Task: estimate the r²SCAN ΔSCF on r²SCAN+rVV10 geometries result for a Mo atom (in Cl3Mo; bonded to 3 Cl, and to 3 Ru of the surface) of the adsorbed product of the step MoCl4* → MoCl3* + Cl* (earlier: MoCl5 dissociates at its bond to Cl) on clean Ru(0001) (coverage 0.99 per nm²) (remark: not checked against measurements; the product may have lower forms; less sure for a transition metal in a compound).
Answer: core-level Mo 3d5/2 binding-energy shift (relative to Mo bonded to 6 C in gaseous hexacarbonylmolybdenum, after adding the adsorbate-free surface's work function) -1.55 eV, initial-state part of the Mo 3d5/2 shift (relative to Mo bonded to 6 C in gaseous hexacarbonylmolybdenum, after adding the adsorbate-free surface's work function) 1.71 eV and final-state (screening) part of the Mo 3d5/2 shift (relative to Mo bonded to 6 C in gaseous hexacarbonylmolybdenum, after adding the adsorbate-free surface's work function) -3.26 eV

Q: What does HSE06 on r²SCAN+rVV10 geometries give for rock salt GaN with Sc on 12.5% of the cation sites (stress-free, one quasi-random Ga42Sc6N48 cell) (remark: not checked against measurements)?
A: The highest filled level relative to the wurtzite phase's (aligned at the anions) is 0.44 eV and the lowest empty level relative to the wurtzite phase's (aligned at the anions) is -0.64 eV.

Task: estimate the harmonic transition-state theory on r²SCAN+rVV10//rev-vdW-DF2 result for the reaction Ta(CH3)2Cl* → Ta(CH3)2* + Cl* on Al-terminated Al3Ta(110) (remark: the same calculation in rev-vdW-DF2 missed its lab check on barriers).
Answer: log10 of the forward rate constant in s⁻¹ (200 °C) 7.3, log10 of the forward rate constant in s⁻¹ (300 °C) 8.3, log10 of the forward rate constant in s⁻¹ (400 °C) 9.0 and log10 of the backward rate constant in s⁻¹ (300 °C, per site at unit coverages) 10.0

Q: What does RPBE//rev-vdW-DF2 give for the surface reaction CH2CCHC_ads → CHCCHC_ads + H_ads on IrAl(110), Al/Ir termination (remark: not checked against measurements)?
A: The reaction energy (each species adsorbed separately) is -0.18 eV.